Fe2GeO5 in #44 / r2SCAN+U / G-modulus: 71 GPa / elastic modulus (E): 181 GPa
Mg5Al6O14 in #51 / DFT-PBEsol / G-modulus: 111 GPa / elastic modulus (E): 274 GPa
Ba7Mn4O15 in #14 / r2SCAN+U / G-modulus: 54 GPa / elastic modulus (E): 139 GPa
Sc2HfAu6 in #139 / DFT-PBEsol / G-modulus: 55 GPa / elastic modulus (E): 148 GPa
FeCoB in #69 / DFT-r2SCAN / G-modulus: 148 GPa / elastic modulus (E): 375 GPa
NaBi3Se5 in C2/m / r2SCAN+rVV10 / G-modulus: 19 GPa / elastic modulus (E): 49 GPa
FeGa3 in #136 / DFT-r2SCAN / G-modulus: 75 GPa / elastic modulus (E): 186 GPa
Cu3Zn5Al3 in #160 / DFT-r2SCAN / G-modulus: 53 GPa / elastic modulus (E): 136 GPa
Co5Ga8 in I41/a / DFT-r2SCAN / G-modulus: 46 GPa / elastic modulus (E): 123 GPa
CdZn3Sb8O16 in #5 / r2SCAN+rVV10 / G-modulus: 16 GPa / elastic modulus (E): 42 GPa
Bi5O5ICl4 in #130 / r2SCAN+rVV10 / G-modulus: 19 GPa / elastic modulus (E): 48 GPa
Sc2TcCu in #51 / DFT-r2SCAN / G-modulus: 28 GPa / elastic modulus (E): 77 GPa